formula; symmetry; theory; absorption cross section per particle volume (C_abs/V) for a small sphere immersed in water, 400 to 700 nm [μm²/μm³]; absorption cross section per particle volume (C_abs/V) for a small sphere immersed in water, 700 to 1350 nm [μm²/μm³]
tetragonal Pd4AgAu5; P4/mmm, tetragonal; DFT-r2SCAN; 22; 4.4